Simulation summary

When Cs$_{3}$VO$_{4}$ (space group Imm2) (cell parameters taken from Cs$_{3}$TaO$_{4}$) is calculated with hybrid DFT (HSE06), the calculated direct band gap is 4.536 eV.

When K2TaAlO6 (space group Fm-3m) (-4.5% uniaxial strain along [001]) is calculated with PET-OMat-S (machine-learned potential), the total energy per atom referenced to zero strain is 19.64 meV per atom and the uniaxial stress (tension positive) is -12.19 GPa.

We ran v2-sregTM on Lu$_{2}$CoCuO$_{6}$ (space group R$\bar{3}$) (cell parameters taken from La$_{2}$CoCuO$_{6}$) and found that its net magnetic moment μ is 0.20 Bohr magnetons per atom.

We ran HSE03 on ErFeC2 (space group Amm2) and found that its density of states within about 0.2 eV of the Fermi energy is 0.281 states/eV per atom, its degree of spin polarisation around E$_{F}$ is -31.59 % and its largest single-site spin moment (m$_{max}$) is 2.970 μB.

We ran SCAN on Rb$_{2}$CdGeTe$_{4}$ (space group I$\bar{4}$2m) and found that its hole effective mass (harmonic mean over directions) is 0.787 m₀.

We ran r2SCAN+rVV10 on Mn$_{4}$FeRu$_{3}$Ni$_{4}$Ga$_{4}$ (space group P$\bar{4}$3m) (uniaxially strained by +0.75% along [111]) and found that its net magnetic moment μ is 1.03 Bohr magnetons per atom.

We ran EAM (force field) on WCo$_{3}$Ni$_{4}$ (space group I4/mmm) (remark: without LO-TO splitting) and found that its highest Γ-point phonon frequency is 310 cm⁻¹.

We ran DFT-PBEsol on CuSnBi (space group R$\bar{3}$m) (pressurized to 3 GPa) (remark: doubtful) and found that its density of states within about 0.2 eV of the Fermi energy is 0.367 states/eV per atom.